With HSE06, we obtain for LaPaGe2O8 (I-4m2, No. 119) a calculated smallest direct band-gap energy E_g,dir of 4.66 eV, a calculated energy gap including spin-orbit interaction of 4.38 eV and a calculated minimum direct band gap with spin-orbit coupling of 4.43 eV.